Calculated properties

ScZrTc2 [Fm-3m, No. 225]
functional: DFT (r2SCAN)
density: 8.01 g/cm3
energy relative to competing phases: 109 meV/atom
cohesive energy E_c: 5.78 eV/atom
N(E_F): 0.95 per eV per atom

alpha-CuInSe2
functional: r²SCAN+rVV10
density: 5.77 g/cm3
energy relative to competing phases: -32 meV/atom
cohesive energy E_c: 3.58 eV/atom
N(E_F): 0.00 per eV per atom
experiment: density = 5.74 g/cm³ (chalcopyrite), cohesive energy = 3.239 eV per atom (heat of atomization)

WOBr3 [C2/m, No. 12]
functional: r²SCAN+rVV10
density: 5.62 g/cm3
cohesive energy E_c: 4.21 eV/atom
experiment: WOBr3 (phase not stated): density = 5.87 g/cm³

SbTeCl [Pmn21, No. 31]
functional: r²SCAN+rVV10
density: 4.92 g/cm3
energy relative to competing phases: 69 meV/atom
cohesive energy E_c: 2.69 eV/atom

LaAg(IO3)4 [Cc]
functional: r²SCAN+D4
density: 5.44 g/cm3
energy relative to competing phases: 2 meV/atom

In2SnI4 [Cmmm, No. 65]
functional: r²SCAN+rVV10
density: 4.56 g/cm3
energy relative to competing phases: 63 meV/atom
cohesive energy E_c: 2.54 eV/atom

BaAl2TeI6 [Cc, No. 9]
functional: r²SCAN+rVV10
density: 4.24 g/cm3
energy relative to competing phases: 37 meV/atom
cohesive energy E_c: 3.19 eV/atom

Zn2GeS4 [I-4, No. 82]
functional: DFT (r2SCAN)
density: 3.81 g/cm3
energy relative to competing phases: 19 meV/atom
cohesive energy E_c: 3.38 eV/atom

KLiHgS2 [P3m1, No. 156]
functional: r²SCAN+rVV10
density: 4.48 g/cm3
cohesive energy E_c: 2.90 eV/atom

Ti2O [Pnnm, No. 58]
functional: DFT (r2SCAN)
density: 5.11 g/cm3
energy relative to competing phases: 12 meV/atom
N(E_F): 0.30 per eV per atom
experiment: Ti2O (hexagonal, P-3m1): density = 5 g/cm³ (X-ray density)

Ag3SeBr [P21/m, No. 11]
functional: r²SCAN+rVV10
density: 7.40 g/cm3
energy relative to competing phases: 32 meV/atom
cohesive energy E_c: 2.96 eV/atom

LiGaS2 [P-4m2]
functional: DFT (r2SCAN)
density: 2.96 g/cm3
experiment: LiGaS2 (Pna21): density = 2.94 g/cm³ (calculated X-ray density)

LuCu3Ga2 [Cmmm, No. 65]
functional: DFT (r2SCAN)
density: 9.30 g/cm3
energy relative to competing phases: -10 meV/atom
cohesive energy E_c: 3.99 eV/atom
N(E_F): 0.31 per eV per atom

Ba(SeH)I [P212121, No. 19]
functional: r²SCAN+rVV10
density: 4.95 g/cm3
cohesive energy E_c: 3.59 eV/atom

RbSbP2S6 [P21]
functional: r²SCAN+rVV10
density: 3.02 g/cm3
energy relative to competing phases: -34 meV/atom
cohesive energy E_c: 3.51 eV/atom

MoAlSi [Fdd2]
functional: DFT (r2SCAN)
density: 5.90 g/cm3
energy relative to competing phases: 28 meV/atom
cohesive energy E_c: 5.02 eV/atom
N(E_F): 0.54 per eV per atom